{"compound": "Cu5 Mg3", "space_group": "#21", "system": "+2% uniaxial deformation along [001]", "method": "PBEsol", "longest Mg bond length in the first coordination shell [angstrom]": 2.816, "average lateral strain [%]": -0.674}
{"compound": "Mg1 O4 Zn3", "space_group": "#38", "system": "(010)-plane biaxial strain: -3.6%", "method": "PBEsol", "longest Mg bond length in the first coordination shell [angstrom]": 1.972, "strain perpendicular to the (010) plane [%]": 3.972}
{"compound": "Mg1 Pb1", "space_group": "#51", "method": "PBEsol", "longest Mg bond length in the first coordination shell [angstrom]": 3.846}
{"compound": "Li4BaMgSi2", "space_group": "Pmm2", "system": "-1.2% biaxial strain in the (100) plane", "method": "PBEsol", "longest Mg bond length in the first coordination shell [angstrom]": 3.389, "strain perpendicular to the (100) plane [%]": 0.534}
{"compound": "MgZnO2", "space_group": "Pm", "system": "-0.75% biaxial strain in the (001) plane", "method": "PBE", "longest Mg bond length in the first coordination shell [angstrom]": 1.998, "strain perpendicular to the (001) plane [%]": 0.763}
{"compound": "Mg1 O3 Zn2", "space_group": "#8", "system": "+0.8% uniaxial deformation along [100]", "method": "PBE", "longest Mg bond length in the first coordination shell [angstrom]": 1.999, "average lateral strain [%]": -0.264}
{"compound": "Al3 Mg1", "space_group": "#65", "method": "PBEsol", "longest Mg bond length in the first coordination shell [angstrom]": 2.955}
{"compound": "Ge1 Mg2 O6 Si1", "space_group": "#9", "system": "(010)-plane biaxial strain: -2.4%", "method": "PBEsol", "longest Mg bond length in the first coordination shell [angstrom]": 2.311, "strain perpendicular to the (010) plane [%]": 2.124}
{"compound": "Mg1 O8 Zn7", "space_group": "#8", "system": "+3% uniaxial deformation along [100]", "method": "PBEsol", "longest Mg bond length in the first coordination shell [angstrom]": 1.989, "average lateral strain [%]": -1.023}
{"compound": "Mg2Zn2STe3", "space_group": "Pm", "system": "+1.6% biaxial strain in the (001) plane", "method": "PBEsol", "longest Mg bond length in the first coordination shell [angstrom]": 2.766, "strain perpendicular to the (001) plane [%]": -1.088}
{"compound": "Mg3ZnO4", "space_group": "Imm2", "system": "+2% uniaxial strain along [100]", "method": "PBE", "longest Mg bond length in the first coordination shell [angstrom]": 2.146, "average lateral strain [%]": -0.782}
{"compound": "Cd1 Mg3 O6 Zn2", "space_group": "#8", "system": "(001)-plane biaxial strain: -1.2%", "method": "PBEsol", "longest Mg bond length in the first coordination shell [angstrom]": 1.992, "strain perpendicular to the (001) plane [%]": 1.345}
{"compound": "Cd1 Mg1 S1 Se1", "space_group": "#25", "system": "-0.5% uniaxial deformation along [010]", "method": "PBEsol", "longest Mg bond length in the first coordination shell [angstrom]": 2.559, "average lateral strain [%]": 0.183}
{"compound": "Mg1 Pd3", "space_group": "#65", "system": "-2.4% uniaxial deformation along [001]", "method": "PBE", "longest Mg bond length in the first coordination shell [angstrom]": 2.877, "average lateral strain [%]": 0.913}
{"compound": "Mg3 N8 W2 Zn3", "space_group": "#6", "system": "(001)-plane biaxial strain: -1.5%", "method": "PBEsol", "longest Mg bond length in the first coordination shell [angstrom]": 2.095, "strain perpendicular to the (001) plane [%]": 1.383}
{"compound": "Cd2 Mg1 Se1 Te2", "space_group": "#8", "system": "-1.5% uniaxial deformation along [010]", "method": "PBEsol", "longest Mg bond length in the first coordination shell [angstrom]": 2.792, "average lateral strain [%]": 0.518}
{"compound": "Ge1 Mg2 O2 Se2", "space_group": "#8", "system": "-3% uniaxial deformation along [010]", "method": "PBEsol", "longest Mg bond length in the first coordination shell [angstrom]": 2.122, "average lateral strain [%]": 0.279}
{"compound": "Mg3 N2 O8", "space_group": "#14", "system": "-1% uniaxial deformation along [001]", "method": "PBE", "longest Mg bond length in the first coordination shell [angstrom]": 2.166, "average lateral strain [%]": 0.198}
{"compound": "Hf2 Mg1 O5", "space_group": "#63", "system": "+2.25% uniaxial deformation along [001]", "method": "PBEsol", "longest Mg bond length in the first coordination shell [angstrom]": 2.305, "average lateral strain [%]": -0.451}
{"compound": "Ge1 Mg1 O2", "space_group": "#12", "system": "under 5 GPa pressure", "method": "rev-vdW-DF2", "longest Mg bond length in the first coordination shell [angstrom]": 2.143, "ΔV/V [%]": -6.540}
{"compound": "Cd2 Mg1 S1 Te2", "space_group": "#44", "system": "(100)-plane biaxial strain: +2%", "method": "PBE", "longest Mg bond length in the first coordination shell [angstrom]": 2.829, "strain perpendicular to the (100) plane [%]": -1.630}
{"compound": "Cr1 Mg1 O4", "space_group": "#63", "system": "-2% uniaxial deformation along [001]", "method": "PBEsol", "longest Mg bond length in the first coordination shell [angstrom]": 2.083, "average lateral strain [%]": 0.372}
{"compound": "Cd1 Mg3 O8 Zn4", "space_group": "#6", "system": "(001)-plane biaxial strain: -1.5%", "method": "PBE", "longest Mg bond length in the first coordination shell [angstrom]": 2.034, "strain perpendicular to the (001) plane [%]": 1.448}
{"compound": "MgPbZnS3", "space_group": "Imm2", "system": "at 6 GPa", "method": "PBE", "longest Mg bond length in the first coordination shell [angstrom]": 2.780, "ΔV/V [%]": -7.850}